DFT results

At the GGA-PBEsol level, Sc-substituted polar orthorhombic HfO2 with Sc on 6.25% of cation sites and 1.56% of the O sites vacant to compensate it ((001) thin film under +2% biaxial strain, one quasirandom Hf30Sc2O63 supercell) (remark: not checked against measurements) shows an a-axis length of 5.326 Å, a b-axis length of 5.118 Å and a cell parameter c of 4.994 Å.

According to transition-state theory on r2SCAN+rVV10, the reaction tBuCOOH → O2CtBu* + H* (by O-H scission, opening one of the surface's Si-O bonds; tBuCOOH = pivalic acid) on amorphous SiO2 with 4.1 OH per nm² (1.45 nm² cell, gas at 10 Pa) (remark: this method missed its lab check on sticking probabilities; one patch of a glass that a learned potential made; the product can fall back, so it assumes a further step that takes 1 s; the slab has a lower form; with estimated vibrations) has a log10(r_net / s⁻¹) per site at 150 °C, competing reactions neglected of -6.1, a log10(r_net / s⁻¹) per site at 250 °C, competing reactions neglected of -7.5, a log10(r_net / s⁻¹) per site at 350 °C, competing reactions neglected of -8.7 and a log10(r_net / s⁻¹) per site at 450 °C, competing reactions neglected of -9.6.

According to transition-state theory on HSE06-D3(BJ)//r2SCAN+rVV10, the reaction [C2H3O2]* + Ru(tmm)(CO)3 → [C2H3O2]Ru(tmm)(CO)2* + CO (Ru(tmm)(CO)3 = tricarbonyl(trimethylenemethane)ruthenium) at a full inhibitor layer of acetic acid (bound by AcOH + OH* → C2H3O2* + H2O; 3.4 per nm²), less one molecule per cell, on amorphous WO3 with an OH density of 4.1 nm⁻², as a model of native W oxide (surface cell area 1.46 nm², p = 10 Pa) (remark: not checked against measurements; an unconfirmed saddle; one patch of a glass that a learned potential made; with estimated vibrations) has a log10 of the surface reaction rate constant relative to the adsorbed state, k in s⁻¹, T = 250 °C of -7.6.

At the TASK level, C on Si's site near the interface of nitrided SiO2 on 4H-SiC(11-20) (2.3 Å into the 4H-SiC from interface 2, at a site bonded to 3 C + 1 N) (remark: one site in one model; shallow levels aren't counted) shows a stable charge state q at E_F = E_V (4H-SiC) of 0.00 e and a stable charge q for a Fermi energy at the 4H-SiC conduction-band edge of -1 e.

According to r2SCAN+rVV10, a surface Si atom (bonded to 3 Si, and to Hf of the adsorbate; 0.1 Å above the adsorbate-free surface's top heavy atom) beside the adsorbed product of the step Si-H* + HfCl4 → Si-HfCl3* + HCl on (111) face of silicon whose topmost atoms each carry a single hydrogen atom (θ = 0.87 nm⁻²) (remark: the product may have lower forms) has a bond length d(Si-Si) of 2.36 Å and a bond length between surface Si and adsorbate Hf of 2.69 Å.

At the transition-state theory on rev-vdW-DF2//r2SCAN+rVV10 level, the reaction Ru(tmm)(CO)3 → Ru(CO)3* + tmm* (Ru(tmm)(CO)3 = tricarbonyl(trimethylenemethane)ruthenium) at a full inhibitor layer of pyridine (bound by pyridine → C5H4N* + H*; 3.8 per nm²), less one molecule per cell, on bare C54-TiSi2(001) (1.57 nm² cell, gas at 10 Pa) (remark: not checked against measurements; an upper limit; from a constrained structure, not a true saddle; the inhibitors move aside, over an unknown barrier; the slab has a lower form; the true top may be higher; with estimated vibrations) shows an activation energy of the reaction from the adsorbed state, from the local Arrhenius slope at 250 °C of 1.64 eV, a log10 of the surface reaction rate constant relative to the adsorbed state, k in s⁻¹, T = 250 °C of -4.3 and a log10 of the reactive uptake coefficient at 250 °C of -17.5.

At the ωB97M-V//ωB97X-D3(BJ) level, the gas-phase dissociation MoCp2(OMe)2⁻ (rearranged) → MoCp(OMe)2 + Cp⁻ (remark: not checked against measurements; a ground state's spin is unsure) shows a dissociation energy at 0 K of 1.26 eV.

At the ωB97X-D3(BJ) level, the transition state of the gas-phase protolysis Cu(acac)2 + HI → Cu(acac)I + Hacac (doublet path; Hacac: acetylacetone (enol), acac: acetylacetonate) shows an imaginary frequency ν‡ (absolute value) of 23 cm^-1, a Hirshfeld charge of the first reactant fragment of 0.37 e and a net spin population (α − β) on the first reactant moiety of 1.00.

At the harmonic transition-state theory on RPBE//rev-vdW-DF2 level, SiHI* dissociation to SiI* + H* at the (321) surface of molybdenum shows a log10 of the forward rate constant in s⁻¹ at 200 °C of 12.9, a log10 of the forward rate constant in s⁻¹ at 300 °C of 12.9, a log10 of the forward rate constant in s⁻¹ at 400 °C of 13.0 and a log10 of the reverse reaction rate per site in s⁻¹ at unit coverages and 300 °C of 9.0.

At the ωB97M-V//PBE0-D3(BJ) level, the gas-phase reaction Ir(acac)3 + HF → IrF(acac)2 + Hacac (acac: acetylacetonato) (remark: not checked against measurements; the saddle lies below the separated products; the barrier from the reactants' complex may be much higher) shows an apparent enthalpy barrier of the single step at 298 K, relative to infinitely separated reactants of 107.1 kJ mol⁻¹, an apparent Gibbs free energy barrier of the single step at 298 K and 1 bar, relative to infinitely separated reactants of 145 kJ mol⁻¹, an apparent Gibbs free energy barrier of the single step at 500 K and 1 bar, relative to infinitely separated reactants of 172 kJ mol⁻¹ and an apparent Gibbs free energy barrier of the single step at 700 K and 1 bar, relative to infinitely separated reactants of 199 kJ mol⁻¹.

At the DD-PBE0 + transition-state theory with r2SCAN prefactors level, H_i in a-In-Ga-O (In:Ga = 1:2) (realization no. 6 of the 180-atom cell) (remark: a learned potential made the glass; the activation energy is too high, to judge by measurements) shows a log10 defect diffusivity (cm²/s), 100 °C, E_F at conduction band minimum, trapping at q = -1 of -18.8, a log10 defect diffusivity (cm²/s), 200 °C, E_F at conduction band minimum, trapping at q = -1 of -15.0, a log10 defect diffusivity (cm²/s), 300 °C, E_F at conduction band minimum, trapping at q = -1 of -12.6 and a log10 defect diffusivity (cm²/s), 400 °C, E_F at conduction band minimum, trapping at q = -1 of -10.9.

According to r2SCAN + Boltzmann transport with a constant mean free path, Y3Os8B6 (space group Fmmm) (r2SCAN-relaxed structure, a < b < c) (remark: this method missed its lab check) has an ordinary Hall effect (OHE) coefficient in a weak a-axis magnetic field at 295 K (negative for electrons) of 3.68 ×10⁻¹⁰ m³/C, an ordinary Hall coefficient for B ∥ b and ω_cτ ≪ 1 at 295 K (R_H < 0 for electrons) of 5.92 ×10⁻¹⁰ m³/C, an ordinary weak-field Hall coefficient at 295 K with the field along the c axis (negative for electron-like carriers) of -2.42 ×10⁻¹⁰ m³/C and a direction-averaged ordinary low-field Hall coefficient R_H at 295 K (negative for electrons) of 2.39 ×10⁻¹⁰ m³/C.

According to PBEsol on rescaled r2SCAN geometries, a neutral Ti vacancy in TiN (space group Fm-3m) (removed Ti referred to the pure element) (remark: not checked against measurements) has an energy of formation of 3.66 eV.

According to PBEsol + Boltzmann transport, face-centered cubic Cu(111) with randomly deposited, annealed O at an areal density of 4.5 atoms/nm² (average of 2 samples, 89 Å² surface supercell) (remark: the same calculation in r2SCAN missed its lab check) has a diffuse scattering fraction 1 - p (0 for specular scattering) of 0.758 and a (ρ_film − ρ_0)·t/2 for a thick film with two identical surfaces of 8.76 μΩ cm nm.

At the r2SCAN-D4/SMD//B3LYP-D4 level, the Ga(OH)2(H2O)-PH2 + HO2⁻ reaction in aqueous solution (Ga–P bond oxidation, GaP cluster model) (with 3 extra water molecules treated explicitly, 1 mol L⁻¹ etchant, oxidation via a multistep mechanism) (remark: this method missed its lab check; includes the metal's uptake of water; the metal may hold too few waters) shows a ΔG_PC relative to isolated reactants (T = 25 °C) of -390.6 kJ mol⁻¹.

At the ωB97M-V//ωB97X-D3(BJ) level, gaseous SiI2 (name: diiodosilylene) (remark: not checked against measurements) shows a VEA of 1.43 eV, an AEA of 1.71 eV and an anion vertical electron detachment energy (VEDE) of 1.80 eV.

At the HSE level, an O monovacancy close to the am-Al2O3/beta-Ga2O3(-201) heterointerface (mixed Al/Ga coordination (2 Al, 2 Ga), 0.7 Å inside a-Al2O3 from interface 2) (remark: one site in one model) shows a net magnetic moment (spin only) in charge state 0 of 0.00 μB and a closest Ga–Ga distance across the vacancy at charge 0 of 2.71 Å.

According to LC-ωPBE-D3(BJ)/SMD//B3LYP-D4, Si–N bond cleavage in Si(NH2)3-NHSiH3 (a silicon nitride cluster model) by HF2⁻ with NH4⁺ in aqueous solution (microsolvated by 3 additional H2O, c(preassociated etchant) = 1 mol/L, associative path) (remark: this method missed its lab check) has a ΔG_PC relative to isolated reactants (T = 25 °C) of -54.8 kJ mol⁻¹.

According to PBE0-D3(BJ), the gas-phase reaction SnH3(OtBu) → SnH2 + tBuOH (remark: not checked against measurements) has a ΔrH(298 K) of 90.7 kJ mol⁻¹ and a reaction entropy at 298 K and 1 bar of 153 J/(mol K).

At the HSE06-D3(BJ)//r2SCAN+rVV10 with a ωB97M-V cluster correction level, the etch step (*N)2(*NH)HfF + H2O(g) → (*N)2HfF(OH)···*NH2 (H2O adding across the Hf-N back bond (to *NH); Hf in place of the reacting Si atom; the site also has a dative bond to *NH) on (0001) surface of β-Si3N4 terminated by NH2 (6.0 nm⁻²) and NH (6.0 nm⁻²) (1.50 nm² supercell) (remark: not checked against measurements) shows an energy of adsorption before reaction (negative = favourable) of -0.74 eV and a reaction energy from separated reactants to product of -1.05 eV.

According to r2SCAN on HSE06 geometries, the Cu(i) defect in monoclinic hafnia (charge 0, spin 1/2, about C1 symmetry, nucleus: O with 4 Hf at 2.09 to 2.30 Å and 1 Cu at 2.20 Å, 2.2 Å from the atom with the most spin) (remark: this charge is never the stable one; in a test radical the isotropic part was over 25% off the all-electron value) has a ¹⁷O isotropic hyperfine coupling constant of -59.1 MHz and a ¹⁷O anisotropic HFCC A_aniso (A∥ = A_iso + 2A_aniso) of -10.6 MHz.

At the r²SCAN level, interstitially incorporated Mo in amorphous Zr2Al2O7 (q = +4 e, Fermi level in mid-gap, arithmetic mean over the global-minimum sites of the cells) (remark: not checked against measurements; a learned potential made the glass) shows a dissolution energy relative to bulk Mo of 1.12 eV and a solution energy relative to a free Mo atom of -4.49 eV.

According to ωB97M-V//ωB97X-D3(BJ), O⁺ fragment ion production via e⁻ + InO2 → InO + O⁺ + 2e⁻ in the gas phase (remark: not checked against measurements) has a minimum energy thermochemically required for the reaction at 0 K of 16.02 eV.

According to r²SCAN, solute Si atoms in rhenium (Re) (space group P63/mmc) (remark: this method missed its lab check on differences between solutes) has an equilibrium activation energy for diffusion by the vacancy mechanism, relative to its most stable site of 4.52 eV.